Simulation summary

AlCuNiTi (110) surface (F-43m, cubic), 8.3-Å-thick slab by HSE06 -> density of electronic states g(E) within roughly 0.2 eV on either side of the Fermi level 0.358 states/eV per atom
Mo3Si4Tb2 (010) surface (P21/c, monoclinic), 6.8-Å-thick slab by PBEsol -> workfunction 3.30 eV